Computed values

compound & space group & theory & lowest E_f (antisite pair) [eV] \\
\hline
VNiAs & Pnma & r2SCAN & 1.30 \\